First-principles data

ordered PdGe0.5Si0.5 in P2_1/m, #11, (111) surface plane | DFT (r2SCAN) | surface formation energy 1.2 J m-2
LaNaSi2Te2O12 in P312, #149 | r²SCAN+rVV10 | bulk elastic modulus 105 GPa
Ga3CuNi2Y6Lu6Ge6 in P2_1/m, #11, (001) surface plane | RPBE (remark: on (001), with the saddle 0.24 eV below the gas) | activation barrier E_a for dissociating gaseous N2 on the surface, calculated with the RPBE functional 0.00 eV
Al2Hf7Y2Ca3Te5 in I4/mmm, #139 | DFT (PBEsol) | shear modulus of elasticity 38 GPa | Young's modulus (Y) 97 GPa